| formula | symmetry | theory | width of the energy range where the principal components of Re ε differ in sign [eV] | average interband ε₂ between 800 and 2500 nm |
|---|---|---|---|---|
| orthorhombic PuGa$_4$ intermetallic | Imma | r²SCAN | 0.00 | 67 |